According to SevenNet-0 (machine-learned potential), Mn3PdPt2Ni6 in C2/m has a transverse speed of sound in a polycrystal of 2.212 km/s and an elastic Debye temperature of 317.7 K. At the r²SCAN level, NiAu4Cd in P4/mmm (remark: without LO-TO splitting) shows a top optical phonon of 198 cm⁻¹.